* gas-phase dissociative electron attachment e⁻ + MoO2Cl2(OMe2) → MoO2Cl2⁻ + Me2O: B2GP-PLYP-D3(BJ)//ωB97X-D3(BJ) (remark: not checked against measurements) thermochemical threshold E_th(0 K) -1.84 eV
* gas-phase dissociative ionization e⁻ + Sn(OH)(acac) → Sn(acac) + OH⁺ + 2 e⁻, acac: acetylacetonato: B2GP-PLYP-D3(BJ)//ωB97X-D3(BJ) (remark: not checked against measurements) thermochemical threshold E_th(0 K) 16.99 eV